## NbZrPb2O6 (P4/mmm, no. 123), under +1.2% shear between [110] and [001]
PET-OMat-S (machine-learned potential) results
remark: doubtful: the cells may differ in a second way, such as a distortion that only some of them made, so their differences needn't come from the stated change
strain energy per atom: -0.345 meV per atom
shear stress component: 0.790 GPa